DFT results

r2SCAN predicts that MnGeF6 (space group R-3, No. 148) has a formation energy from the elements of -2.8 eV/atom.

r2SCAN gives inverse spinel CuFe2O4 (space group Imma) a magnetization M of 0.1 μB per atom. Experimentally, CuFe2O4 (inverse spinel, Fd-3m) has a saturation moment per atom of 0.186 μB.

HSE06 predicts that BiLaRa2O6 (space group C2/m, No. 12) has a theoretical E_g (direct) of 3.70 eV.

PBE predicts that Co2PaSi2 (space group I4/mmm, No. 139) has a magnetization M of 0.2 μB per atom.

r2SCAN gives CaB2C6 (space group Cmmm, No. 65) a formation energy from the elements of -0.2 eV/atom.

r2SCAN gives LiBe3AlO5 (space group R3m) a formation energy from the elements of -3.0 eV/atom.

r2SCAN+U gives Ti2CrO6 (space group P42/mnm, No. 136) a max. atomic moment of 1.75 Bohr magnetons, a saturation magnetisation μ_0M_s of 0.26 T and an energy gain of the FM state over the most stable alternative spin configuration of 4.9 meV per magnetic atom.

r2SCAN predicts that ScRh6GeP3 (space group P-6) has a formation energy from the elements of -0.9 eV/atom.

r2SCAN gives ZrBi2Rb2Se6 (space group P-31m, No. 162) an optical dielectric constant calculated with r2SCAN of 7.99.

r2SCAN gives WB4 (space group P63/mmc) a volume of 8 Å3/atom.

r2SCAN predicts that FeCuKS2 (space group I-4m2, No. 119) has a mass per unit volume of 3.73 g cm⁻³, an energy above the lowest-energy combination of other phases of 49 meV per atom and an atomization energy per atom of 3.85 eV/atom.

r2SCAN predicts that NiFeKP2 (space group P4/nmm, No. 129) has a max. atomic moment of 2.45 Bohr magnetons, a saturation magnetisation μ_0M_s of 0.00 T, a Fermi-level spin polarization magnitude of 0.0 % and an energy gain of the FM state over the most stable alternative spin configuration of -212 meV per magnetic atom.